hexagonal MoVN2 [P6_3/mmc], -0.8% biaxial strain in the (0001) plane by PBE → lattice parameter a 2.772 angstrom, length of lattice vector c 11.09 angstrom, density 7.872 g/cm^3, mean nearest-neighbor separation 2.088 angstrom, shortest V nearest-neighbour distance 2.058 angstrom, maximum first-shell bond length around vanadium 2.058 angstrom
orthorhombic NiPdPtFe [Pmmm], +2% biaxial strain in the (001) plane by PBE → lattice parameter a 3.746 angstrom, b-axis lattice constant 3.920 angstrom, length of lattice vector c 3.780 angstrom, density 12.45 g/cm^3, mean nearest-neighbor separation 2.661 angstrom, shortest Pd nearest-neighbour distance 2.661 angstrom
VHfCN [P4/mmm], -1% biaxial strain in the (001) plane by PBE → lattice parameter a 3.125 angstrom, length of lattice vector c 4.331 angstrom, density 10.03 g/cm^3, mean nearest-neighbor separation 2.166 angstrom, shortest C nearest-neighbour distance 2.166 angstrom, maximum first-shell bond length around carbon 2.210 angstrom
PdCrO2 [C2/m], -1% biaxial strain in the (001) plane by PBEsol → lattice parameter a 4.809 angstrom, b-axis lattice constant 2.899 angstrom, length of lattice vector c 6.291 angstrom, density 7.430 g/cm^3, mean nearest-neighbor separation 1.961 angstrom, shortest O nearest-neighbour distance 1.948 angstrom